Calculated properties

Crystal & Space group & Method & Result \\
\hline
hafnium disulfide (HfS$_{2}$) & R-3m, no. 166 & r2SCAN+rVV10 & average volume per atom 22.9 Å3/atom \\
B2 MnV & - & r2SCAN & maximum on-site magnetic moment 2.62 Bohr magnetons; saturation magnetization 0.10 T; magnitude of the spin polarisation P at the Fermi energy 6 % \\